## cubic ZnBe3Se4 (space group P-43m)
HSE06 results
calculated smallest direct gap: 3.556 eV